Calculated properties

Task: estimate the r²SCAN+U result for monoclinic C3FLi3Mn2O9 [Cc, no. 9].
Answer: average volume per atom 10.0 Å^3/atom

Q: What does r2SCAN give for rhombohedral IrO3Ru [R32, no. 155]?
A: The average volume per atom is 10.7 Å^3/atom.

Task: estimate the r2SCAN result for orthorhombic B4Mo4Rh [Pmmm, no. 47].
Answer: average volume per atom 11.3 Å^3/atom

Q: What does r2SCAN give for trigonal Ca3O5Zn2 [P3m1, no. 156]?
A: The average volume per atom is 13.0 Å^3/atom.